Simulation summary

Q: What does r2SCAN meta-GGA give for a Ga atom (bonded to 4 O; 3.30 Å from the defect) at an O vacancy holding one H (charge +1; as H on metal; the missing O was bonded to 2 Ga and 1 Zn; nearest metals Zn at 2.0 Å, Ga at 2.5 Å, Ga at 3.3 Å, In at 3.6 Å and In at 3.7 Å) in a-InGaZnO4 at a low density of 4.75 g/cm³ (remark: not checked against measurements; a learned potential made the glass; includes a lasting rearrangement of the glass; without the cell's charged background, about 0.2 eV higher per unit of positive charge; with the core hole its sign may differ)?
A: The initial-state ΔBE(Ga 1s) vs. the Ga mean in the defect-free film is 0.41 eV and the initial-state ΔBE(Ga 1s) vs. the same atom without the defect is -0.05 eV.